DFT results

Within OFR2, TaNb5Te8 (Pm) (remark: doubtful: it includes the strain energy of another functional's geometry) is found to have a Nb3Te4–Ta3Te4 mixing energy (P63/m endmembers as reference) of -0.942 meV atom⁻¹.